When an O atom (bonded to 2 Ga and 1 Zn; 3.02 Å from the defect) at an O vacancy holding two H (charge 0; as two H on metals; the missing O was bonded to 2 Ga and 1 Zn; nearest metals Ga at 1.7 Å, Ga at 2.0 Å, Zn at 2.4 Å, Zn at 3.0 Å and Zn at 3.3 Å) in amorphous ternary oxide containing gallium and zinc in a mole ratio of 1 to 1 is calculated with r2SCAN (remark: not checked against measurements; a learned potential made the glass; with the core hole its sign may differ), the O 1s binding energy shift without final-state effects, relative to the O average in the defect-free film is -0.79 eV and the O 1s BE shift (initial state only, same atom, defective minus pristine) is -0.10 eV.